Calculated properties

AlBN2 (R3m), +2% biaxial strain in the (0001) plane by DFT (PBEsol) (remark: without LO-TO splitting) => top zone-centre optical mode 1018 cm⁻¹
BiPd (No. 194) by CHGNet 0.3.0 (machine-learned potential) => lowest q = 0 optical phonon frequency ν_opt (minus sign if imaginary) 26.18 cm⁻¹
Ca3Ga (Fm-3m) by DFT (PBEsol) => density of electronic states g(E) within roughly 0.2 eV on either side of the Fermi level 0.716 states/eV per atom, average Fermi velocity 3.769 10⁵ m/s, modulus of rigidity (Hill average) 12.91 GPa, VRH Young's modulus 33.21 GPa, second-order elastic constant C11 34.04 GPa, second-order elastic constant C12 21.78 GPa
Ti₇C₃N₄ (No. 160), ε_biax = +1.5% in the (11-20) plane by r2SCAN meta-GGA => length of lattice vector a 3.048 Å, unit cell dimension c 52.66 Å, crystallographic density Dx 5.079 g cm⁻³, mean nearest-neighbour (NN) spacing 2.133 Å, shortest Ti–X distance (X in the first shell) 2.118 Å, largest Ti–ligand distance in the first coordination shell 2.212 Å
Mn₃MgS₄ (No. 115) by DFT (PBE) => largest atomic spin magnetic moment 3.850 μB
Ta₂CSi (No. 26) by DFT (PBEsol) => ΔHf -0.21 eV/atom
hexagonal nickel selenide (No. 194), ε_biax = +2% in the (0001) plane by PBE+rVV10L => density of electronic states g(E) within roughly 0.2 eV on either side of the Fermi level 0.686 states/eV per atom
hcp Cd (P63/mmc) by DFT (PBEsol) => density of electronic states g(E) within roughly 0.2 eV on either side of the Fermi level 0.220 states/eV per atom, average Fermi velocity 14.22 10⁵ m/s
Ti₃NbO₈ (No. 8) by MACE-MPA-0 (machine-learned potential) => modulus of rigidity (Hill average) 48.98 GPa, VRH Young's modulus 132.5 GPa, Hill-averaged Poisson ratio 0.353, longitudinal sound velocity vl (polycrystalline) 7.398 km s⁻¹, S-wave velocity of the polycrystalline material 3.530 km s⁻¹, Debye characteristic temperature from elastic data 504.9 K
SnSi₅C₆ (No. 146), ε_biax = -0.8% in the (0001) plane by HSE06@PBE => computed minimum vertical band gap 3.454 eV
AlCrTaC (No. 164), under an applied pressure of 15 GPa by LAK => computed VBM–CBM gap 0.00 eV
VZrS2Se2 (P3m1), on the lattice of HfZrS2Se2 by r2SCAN meta-GGA => computed VBM–CBM gap 0.00 eV
Ti4NbN5 (C2/m) by PET-OMAD-S (machine-learned potential) => lowest q = 0 optical phonon frequency ν_opt (minus sign if imaginary) 100.5 cm⁻¹
W₃NbTa₂ (No. 65), ε_biax = -1% in the (001) plane by r2SCAN meta-GGA => length of lattice vector a 3.193 Å, unit cell dimension b 4.552 Å, unit cell dimension c 13.78 Å, crystallographic density Dx 16.68 g cm⁻³, mean nearest-neighbour (NN) spacing 2.780 Å, shortest Ta–X distance (X in the first shell) 2.780 Å
ordered GeS₀.₇₅Se₀.₂₅ (No. 44) by PET-MAD-S 1.6 (machine-learned potential) (remark: doubtful: it includes the strain energy of another functional's geometry) => ΔHf -0.18 eV/atom
ordered SbScSe₁.₅Te₁.₅ (No. 6) by PBE+D3(BJ) => d_avg (Sc site to first-shell neighbours) 2.833 Å